Computed values

compound; space group; theory; energy of formation of a 5 nm nanocrystal based on surface slabs optimised with an ML potential instead of DFT [eV/atom]
CsHf3N4; P63/mmc; r²SCAN, with faces that a learned potential relaxed and DFT didn't; -1.451
NaSc6N2; P-3m1; r²SCAN, with faces that a learned potential relaxed and DFT didn't; -0.770
2H-BaNiO3; P63/mmc; r²SCAN, with faces that a learned potential relaxed and DFT didn't; -1.841
tetragonal Cu₂NaSbSe₄; I4̄2m; r²SCAN+rVV10, with faces that a learned potential relaxed and DFT didn't; -0.327
orthorhombic barium platinate; Pbca; r²SCAN, with faces that a learned potential relaxed and DFT didn't; -1.611
tetragonal Ru₂MgCa₃NaSi₂; P4/nmm; r²SCAN+rVV10, with faces that a learned potential relaxed and DFT didn't; -0.310
orthorhombic PdNaF₃; Pnma; r²SCAN, with faces that a learned potential relaxed and DFT didn't; -1.975
trigonal Sc₃NaB₄Sb₂; P3̄m1; r²SCAN, with faces that a learned potential relaxed and DFT didn't; -0.568